1. Mo5NbTa2 in I4/mmm, no. 139, (100) surface, 11.2 Å film: HSE12s WF 4.6 eV
2. delafossite PdCoO₂ in R3̄m, #166, sodium replacing cobalt, 1 out of 7: PBEsol density of states within about 0.4 eV of the Fermi energy 0.517 states/eV per atom, spin polarization around the Fermi energy -8.51 %, net spin magnetic moment per cell 1.146 Bohr magnetons, largest atomic spin magnetic moment 0.116 Bohr magnetons
3. Ag2Au3 in I4/mmm, no. 139: PBEsol incompressibility 153 GPa
4. InAu2La3Mg3 in P-62m, no. 189, (10-10) surface, 19.6 Å film: HISS WF 2.9 eV
5. YTi2Rh2 in I4/mmm, neutral Ti-on-Rh antisite, 25-atom cell: HSE12 density of states within about 0.4 eV of the Fermi energy 0.658 states/eV per atom
6. Ni6Fe in R-3, no. 148: r2SCAN+rVV10 magnetization M 1.0 Bohr magnetons per atom
7. Fe3Ni in I4/mmm: r2SCAN density of states within about 0.4 eV of the Fermi energy 0.624 states/eV per atom, spin polarization around the Fermi energy -57.61 %, largest atomic spin magnetic moment 3.041 Bohr magnetons
8. Sr2RbCsSb2 in P4mm, no. 99: r2SCAN polycrystalline transverse sound velocity 1.358 km s⁻¹, Debye temperature ΘD from the average sound velocity 125.1 K
9. La8SiBi5 in I-4, no. 82: r2SCAN density of states within about 0.4 eV of the Fermi energy 0.896 states/eV per atom
10. Al4InSb5 in I-4m2, no. 119: PBEsol incompressibility 52 GPa
11. RuSc6P2 in P31m, no. 157, neutral Ru on the P site (RuP), 27-atom cell: r2SCAN+D3(BJ)-ATM density of states within about 0.4 eV of the Fermi energy 0.892 states/eV per atom
12. TiZrPb2O6 in R3m, no. 160, substitutional Ga on the Ti site (GaTi), 1 in 4: r2SCAN+rVV10+SOC energy of substitution 5.9 eV
13. AlIn4P4Sb in I-4m2, no. 119, substitutional Ge on the P site (GeP) (next to 4 In), 1 in 12: r2SCAN+D3(BJ)-ATM+SOC (remark: doubtful: it includes the strain energy of another functional's geometry) energy of substitution 1.2 eV
14. GaPdMg in I4mm, no. 107, neutral Pd on the Ga site (PdGa), 27-atom cell, from the pure elements: SCAN+rVV10 (remark: doubtful: it includes the strain energy of another functional's geometry) defect formation enthalpy ΔHf -0.2 eV
15. Ta4Se3S3 in Pm, no. 6: PBEsol density of states within about 0.4 eV of the Fermi energy 0.385 states/eV per atom, arithmetic mean of the Voigt and Reuss shear moduli 56.07 GPa, E_Hill 141.7 GPa, maximum zone-centre vibrational frequency of the computational cell 397.7 cm-1, Poisson's ratio νH in the Hill approximation 0.263, isotropic aggregate VP 4.262 km s⁻¹
16. Al3GaAsPSb2 in Cm, no. 8: MS2 (remark: doubtful: it includes the strain energy of another functional's geometry) formation energy -0.4 eV/atom
17. Fe4ZnMnO8 in F-43m, no. 216, substitutional Pt on the Fe site (PtFe), 1 in 8: PBEsol (remark: doubtful: the cells may be in different spin or electronic states, so their differences needn't come from the stated change) density of states within about 0.4 eV of the Fermi energy 0.622 states/eV per atom, spin polarization around the Fermi energy -23.01 %, net spin magnetic moment per cell 28.18 Bohr magnetons
18. Cd2PdK2Cl8 in C2/m, no. 12: MACE-MPA-0 (machine-learned potential) average volume per atom 28 A^3/atom
19. Au2CoSc3 in P4/mmm, no. 123: AM05 density of states within about 0.4 eV of the Fermi energy 0.806 states/eV per atom, spin polarization around the Fermi energy -1.05 %, largest atomic spin magnetic moment 0.231 Bohr magnetons
20. In2Pd4Ti3 in P-3m1, no. 164: r2SCAN+D3(BJ) density of states within about 0.2 eV of the Fermi energy 0.766 states/eV per atom, spin polarization around the Fermi energy 15.56 %, largest atomic spin magnetic moment 0.857 Bohr magnetons
21. NiCoFe2 in R3m, no. 160, (11-20) surface, 4.9 Å film: HISS (remark: doubtful: the cells may differ in a second way, such as a distortion that only some of them made, so their differences needn't come from the stated change) density of states within about 0.2 eV of the Fermi energy 0.171 states/eV per atom, spin polarization around the Fermi energy 14.38 %
22. HfZrO4 in P-4m2, Ta substituting for Hf, under +1.2% of biaxial strain in the (001) plane, 12.5% Ta: LDA net spin magnetic moment per cell 0.922 Bohr magnetons, largest atomic spin magnetic moment 0.493 Bohr magnetons
23. AlZn2AgS4 in I-42m, no. 121, substitutional Au on the Zn site (AuZn), 1 in 8: MACE-MPA-0+D3(BJ) (machine-learned potential) energy of substitution 2.3 eV
24. In3Cu2Ti3 in P-62m, no. 189: PBEsol density of states within about 0.4 eV of the Fermi energy 0.827 states/eV per atom, spin polarization around the Fermi energy -0.66 %, largest atomic spin magnetic moment 0.018 Bohr magnetons